Calculated properties

Compound; Space group; System; Method; a-axis length [Å]; Lattice constant c [Å]; avg. dopant–NN distance (14 neighbors) [Å]; Volumetric strain based on volume per atom [%]
TaSi₂; P3₁12; beryllium atom occupying a silicon lattice site (Be_Si), 1 in 18; DFT-r2SCAN; 4.766; 6.556; 2.808; -0.567